DFT results

Ru(Me-amd)2(CO)2 adsorbed on Ru(0001), Me-amd: N,N'-dimethylacetamidinate by r²SCAN+rVV10//rev-vdW-DF2 (remark: the same calculation in rev-vdW-DF2 missed its lab check on binding energies) -> ΔG_ads (harmonic approximation, 200 °C, 10 Pa) -3.53 eV, ΔG_ads (harmonic approximation, 300 °C, 10 Pa) -3.10 eV, ΔG_ads (harmonic approximation, 400 °C, 10 Pa) -2.68 eV
Al(CH3)2I on η2-CuAl(001), Al/Cu termination, axes chosen so that b < c < a by rev-vdW-DF2 (remark: this method missed its lab check on binding energies) -> ΔG_ads (harmonic approximation, 200 °C, 10 Pa) -0.32 eV, ΔG_ads (harmonic approximation, 300 °C, 10 Pa) -0.03 eV, ΔG_ads (harmonic approximation, 400 °C, 10 Pa) 0.25 eV
Si/Ti-terminated Ti5Si3(0001) with adsorbed SiI3OCH(CH3)2 by optB88-vdW//rev-vdW-DF2 (remark: the same calculation in rev-vdW-DF2 missed its lab check on binding energies; the program warned about an electronic state; an adsorbate has partly split) -> ΔG_ads (harmonic approximation, 200 °C, 10 Pa) -1.89 eV, ΔG_ads (harmonic approximation, 300 °C, 10 Pa) -1.58 eV, ΔG_ads (harmonic approximation, 400 °C, 10 Pa) -1.29 eV
Al(C2H5)2I on the Al/Cu-terminated (101) facet of the θ phase of CuAl2 by optB88-vdW//rev-vdW-DF2 (remark: the same calculation in rev-vdW-DF2 missed its lab check on binding energies; a bond is so stretched that an adsorbate may be little more than its pieces) -> ΔG_ads (harmonic approximation, 200 °C, 10 Pa) -0.45 eV, ΔG_ads (harmonic approximation, 300 °C, 10 Pa) -0.19 eV, ΔG_ads (harmonic approximation, 400 °C, 10 Pa) 0.06 eV